Simulation summary

Si19Te8(11-20) in R3c was studied in DFT-r2SCAN (remark: perhaps lowered by a distortion), where its γ_surf equals 0.82 J/m².
Within the study of doping limits (r2SCAN, against HSE06's band edges), Ca3WO6 in P21/c is found to have an n-type pinning energy below the CBM of 0.27 eV and a p-type dopability limit above the valence band edge of 1.59 eV.
Cu5Au4Al(02-1) in P-1 was studied in DFT-r2SCAN, where its vacuum work function equals 4.93 eV.
Within r2SCAN+DMFT at 600 K with a fixed double counting, paramagnetic, Fe5Ni6Ge in Immm (double counting: fixed, kelvin: 600) is found to have a paramagnetic DMFT band gap of 0.0 eV.